HSE06 (relaxed in HSE06) predicts that amorphous InGaZnO4 containing an H_i defect (sample #1 (168 atoms), Fermi level at the CBM, relative to ½H2) (remark: a learned potential made the glass; the activation energy is too high, to judge by measurements) has a lowest formation energy plus long-range migration barrier (charge +1) of 0.33 eV.